Crystal; Symmetry; Case; Functional; Remark; CBM effective mass [m0]
corundum-type Ta2Mg4O9; P-3c1, trigonal; +1.5% biaxial strain in the (0001) plane; r²SCAN; -; 1.08
GeSn2S3Se3; R3; -; r2SCAN+rVV10; -; 0.37
LiRhSe2; R-3m; -; GGA-PBEsol; doubtful; 0.31
tetragonal TiAl2BaO6; P4/mmm, tetragonal; -; LAK; -; 1.12